First-principles data

At the DFT (r2SCAN) level, Rh2Cm5O12 (C2/m) shows a Bader volume averaged over Rh sites of 10.7 Å3, a Bader basin volume averaged over Cm sites of 17.0 Å3 and a Bader volume averaged over O sites of 13.2 Å3.
According to DFT (r2SCAN), Al3Ga4InLa2 (P-4m2) has a real relative permittivity (n² − k²) at 633 nm of -4.5 and an ε2 at 633 nm of 28.
At the DFT (r2SCAN) level, Pr2SiO4(CN2) (P-1) shows an n-type DOS effective mass of 2.3 m₀, a CB effective density of states at 300 K of 8.7e+19 cm⁻³, an energy separation to the next conduction band of 0.32 eV, an effective hole mass of 1.6 m₀, a mdh* of 3.0 m₀ and an effective density of states in the valence band at 300 K of 1.3e+20 cm⁻³.
According to r²SCAN+rVV10, La3NSe3 (Pnma) has a distance between the nearest lanthanum and nitrogen atoms of 2.32 Å and a distance between the nearest lanthanum and selenium atoms of 2.99 Å.